Calculated properties

Q: What does DFT-HSE06 give for RuNb4 in I4/m?
A: The heat of formation is -0.26 eV/atom.

Q: What does HISS give for PbGeP2 in I-42d?
A: The mean atomic volume is 23.6 Å3/atom.